{"compound": "bare Ge(100), with buckled dimers (p(2×2))", "system": "reaction Hf(NEtMe)4 → Hf(NEtMe)3* + NEtMe* (dissociative adsorption), 1.28 nm² cell", "method": "r2SCAN+rVV10", "remark": "crowded by its periodic images", "d(Hf–Ge) at the TS (bond formed) [Å]": 2.83, "d(N–Ge) at the TS (bond formed) [Å]": 1.94, "d(Hf–N) at the TS (bond cleaved) [Å]": 3.17, "lower bound on ν_imag at the transition state [cm⁻¹]": 33}